1. Ta (Im-3m), (001) surface, 14.8 Å film: HSE06 computed energy gap 0.0 eV; vs experiment: bulk Ta (Im-3m): band gap = 0 eV (a metal, no gap)
2. EuCuGa3 (I4mm), (100) surface, 4.2 Å film: HISS (remark: not the ground state) DOS spin polarization near E_F -27.25 %, maximum site-projected spin moment 7.030 Bohr magnetons